Calculated properties

MoOCl$_{4}$ adsorption on Si(100)-2×1 with a single H on each atom of every dimer (coverage 0.85 per nm², reacted: split into MoCl4 (on H) and O (on Si), 1 Mo-O bond opened) was studied in r2SCAN+rVV10 (remark: not checked against measurements; other products may be lower), where its reactive adsorption energy from the gas (negative if exothermic) equals -2.23 eV.